formula  symmetry  system  method  remark  result
Ba2Au  I4/mmm, no. 139  -  DFT-LDA  -  calculated E_g 0.00 eV
SrCaCdTeO6  Cm, no. 8  -  HSE06 hybrid DFT  -  calculated E_g 3.50 eV
Ta10CoIr  C2/m  -  HSE06 hybrid DFT  -  calculated E_g 0.00 eV
Mo3In  Pm-3n  -  r2SCAN meta-GGA  without LO-TO splitting  maximum zone-center phonon frequency (no LO-TO splitting) 240 1/cm
RbIBr2  P63/mmc, no. 194  -  r2SCAN meta-GGA  -  average electronic part of the relative permittivity 2.657; long-wavelength index of refraction (isotropic average) 1.630; double refraction (n_e − n_o) 0.558
Nb4VCrC2N4  Cm, no. 8  (100) plane strained biaxially by -3%  r2SCAN meta-GGA  -  frequency of the lowest Γ-point optical mode (negative values denote imaginary frequencies) 186.5 1/cm
HfZr3O  Pm-3m, no. 221  -  BEEF-vdW  without LO-TO splitting  maximum zone-center phonon frequency (no LO-TO splitting) 444 1/cm
MgZnSe2  I-42d, no. 122  -  GLLB-SC  -  directionally averaged hole effective mass (harmonic mean) 0.448 mₑ
Ga2AlP2N  Cm, no. 8  -  HSEsol  -  calculated E_g 1.20 eV
K2Cu2SSe  Amm2  -  GGA-PBEsol  -  atomic volume 28.0 A^3/atom
2H-YCuO2  -  -0.8% [0001] uniaxial strain  r2SCAN meta-GGA  without LO-TO splitting  maximum zone-center phonon frequency (no LO-TO splitting) 744 1/cm
LaAg2InO4  P-3m1, no. 164  -  SevenNet-0 (machine-learned potential)  -  frequency of the lowest Γ-point optical mode (negative values denote imaginary frequencies) 20.46 1/cm
WNi2Cu  P4/mmm  -  GGA-PBEsol  -  elastic constant C13 198.1 GPa; elastic constant C33 257.0 GPa; elastic constant C44 152.8 GPa; direction-averaged ω_p 5.533 eV; bare in-plane plasma frequency ω_p,ab 5.740 eV; bare c-axis plasma frequency ω_p,c 5.093 eV
Ruddlesden-Popper Ba2SnO4  I4/mmm, no. 139  [001], [100] shear strain component = +4.5%  HSE06 hybrid DFT  without LO-TO splitting  maximum zone-center phonon frequency (no LO-TO splitting) 607 1/cm
CdZnTe2  R3m, no. 160  [1-100], [0001] shear strain component = +4.5%  r2SCAN meta-GGA  -  calculated direct gap E_g,dir 1.185 eV
Sb3GaSe4Te2  Cm, no. 8  -  HLE17  -  effective mass of electrons 0.40 mₑ